First-principles data

1. ordered Al0.75In0.25P0.5As0.5 [Fmm2]: AM05 (remark: doubtful: it includes the strain energy of another functional's geometry) energy of mixing from In2PAs and Al2PAs in the P-4m2 structure 3.501 meV/atom